Simulation summary

With HSE06 hybrid DFT, we obtain for Sn5Te6 (R-3m) a density of 6.34 g/cm3 and an energy relative to competing phases of 12 meV per atom.
With r2SCAN meta-GGA, we obtain for Ca3Al2P4 (C2/c, No. 15) a density of 2.48 g/cm3, an energy relative to competing phases of -35 meV per atom and a cohesive energy of 4.20 eV/atom. Experiment gives Ca3Al2P4 (C2/c) a density of 2.474 g/cm³ (monoclinic, 200 K, calculated from X-ray cell).
With r2SCAN meta-GGA, we obtain for Sc3Ni3Zn (Cmcm, No. 63) a density of 5.61 g/cm3, an energy relative to competing phases of 23 meV per atom, a cohesive energy of 4.38 eV/atom and a density of states at the Fermi level of 0.56 per eV per atom.
Calculations on Cu2CdSiTeS3 (Pmn21, No. 31) with r2SCAN meta-GGA yield a density of 4.84 g/cm3, an energy relative to competing phases of 64 meV per atom and a cohesive energy of 3.58 eV/atom.
Calculations on theta-alumina with r2SCAN meta-GGA yield a density of 3.62 g/cm3, an energy relative to competing phases of 21 meV per atom and a cohesive energy of 6.43 eV/atom. Experimentally, it has a density of 3600 kg/m³ (θ, approximate value). Experimentally, Al2O3 (phase not stated) has a cohesive energy of 3060 kJ/mol (enthalpy of atomization).
Calculations on Ta3Te2 (I4/mmm, No. 139) with vdW-DF3-opt2 yield a density of 11.92 g/cm3, an energy relative to competing phases of 4 meV per atom and a density of states at the Fermi level of 0.50 per eV per atom.
Calculations on AgIn3P2Se2 (P-4m2, No. 115) with r2SCAN meta-GGA yield a density of 5.19 g/cm3, an energy relative to competing phases of 6 meV per atom and a cohesive energy of 3.19 eV/atom.
Calculations on K2MoF6 (P-3m1) with r²SCAN+U yield a density of 3.53 g/cm3 and an energy relative to competing phases of -32 meV per atom.